DFT results

Rh₃Co₁₃ (P6̄m2), copper dopant on a rhodium site (Cu(Rh)) (site 1 of 2), sublattice concentration 1/9 by PBEsol -> density of states within about 0.4 eV of the Fermi level 1.162 states/eV per atom, spin polarisation near the Fermi level -36.60 %, net spin moment of the cell 70.65 μB, largest spin moment on one atom 1.757 μB
BaLaTe₂ (P4/mmm) by r²SCAN -> density of states within about 0.4 eV of the Fermi level 0.568 states/eV per atom
Ni₅InTe (P4/mmm) by r²SCAN+rVV10 -> density of states within about 0.4 eV of the Fermi level 0.579 states/eV per atom
W₂Mo₄C₅Si (P3m1) by r²SCAN+SOC -> density of states within about 0.4 eV of the Fermi level 0.322 states/eV per atom
Cr3Si-type Nb₃Pt, tungsten dopant on a platinum site (W(Pt)), sublattice concentration 1/8 by HSE06 -> density of states within about 0.4 eV of the Fermi level 0.741 states/eV per atom
TaWS2Se2 (R3m) by MN15-L -> density of states within about 0.4 eV of the Fermi level 0.344 states/eV per atom
LaY₃Te₄ (Cmmm), neutral vacant tellurium site (Va(Te)) (next to 1 La and 5 Y), 48-atom simulation cell by rev-vdW-DF2 -> density of states within about 0.4 eV of the Fermi level 0.611 states/eV per atom
Rb₅Hg₁₉ (I4/m), gold dopant on a mercury site (Au(Hg)) (4-fold site), sublattice concentration 1/19 by v2-sregTM -> density of states within about 0.4 eV of the Fermi level 0.352 states/eV per atom
Mg₄Ir₂GeSi (P6̄m2), antimony dopant on a germanium site (Sb(Ge)), sublattice concentration 1/4 by PBEsol -> density of states within about 0.4 eV of the Fermi level 0.236 states/eV per atom
Ir₃Si (I4/mcm), rhodium dopant on an iridium site (Rh(Ir)) (13-fold site), x_Rh = 16.7% by r²SCAN -> density of states within about 0.4 eV of the Fermi level 0.603 states/eV per atom
Ca5Sc3 (Cmmm) by r²SCAN-L -> density of states within about 0.4 eV of the Fermi level 1.770 states/eV per atom
Ca₅LaAg₄Ga₂ (Cmmm), near configuration by TM -> density of states within about 0.4 eV of the Fermi level 0.697 states/eV per atom
VMo₇ (P4/mmm), chromium dopant on a vanadium site (Cr(V)), sublattice concentration 1/4 by HSE06 -> density of states within about 0.4 eV of the Fermi level 0.420 states/eV per atom
La₂Pt₃GaSi₄ (C222), barium dopant on a lanthanum site (Ba(La)), sublattice concentration 1/6 by HSE06 -> density of states within about 0.4 eV of the Fermi level 0.277 states/eV per atom
Sc₂RuNi (Fm3̄m) by rev-vdW-DF2 -> density of states within about 0.4 eV of the Fermi level 0.467 states/eV per atom
Sc₃Co₂In₄ (P6̄), neutral vacant cobalt site (Va(Co)) (9-fold site), 27-atom simulation cell by r²SCAN -> density of states within about 0.4 eV of the Fermi level 0.543 states/eV per atom, spin polarisation near the Fermi level -17.22 %, net spin moment of the cell 0.707 μB, largest spin moment on one atom 1.053 μB
HfPtNiZn (F4̄3m), neutral platinum antisite on the hafnium site (Pt(Hf)), 32-atom simulation cell by r²SCAN+SOC -> density of states within about 0.4 eV of the Fermi level 0.550 states/eV per atom
TiS (P6̄m2), manganese dopant on a titanium site (Mn(Ti)), sublattice concentration 1/18 by r²SCAN -> density of states within about 0.4 eV of the Fermi level 0.315 states/eV per atom, spin polarisation near the Fermi level 17.45 %, net spin moment of the cell 2.765 μB, largest spin moment on one atom 3.830 μB
LaPdSn (P31m), neutral vacant palladium site (Va(Pd)) (next to 3 La and 6 Sn), 27-atom simulation cell by PBEsol -> density of states within about 0.4 eV of the Fermi level 0.479 states/eV per atom
Ti6InBi (Amm2), neutral Bi vacancy, 32-atom cell by SCAN (remark: doubtful: the average over energy may be far from the value at the Fermi level itself, and can even change the other way) -> density of states within about 0.4 eV of the Fermi level 1.274 states/eV per atom
La₂Ni₄GeSi₃ (P4̄m2) by MGGAC -> density of states within about 0.4 eV of the Fermi level 0.598 states/eV per atom
Ti₃Nb₃C₂N₄ (Pm), neutral vacant carbon site (Va(C)) (next to 4 Nb and 2 Ti), 24-atom simulation cell by r²SCAN -> density of states within about 0.4 eV of the Fermi level 0.383 states/eV per atom
NbMoO₅ (P4/nmm) by r²SCAN -> density of states within about 0.4 eV of the Fermi level 0.315 states/eV per atom
Ta₄W₃Ru (Pmmm) by PBEsol -> density of states within about 0.4 eV of the Fermi level 0.492 states/eV per atom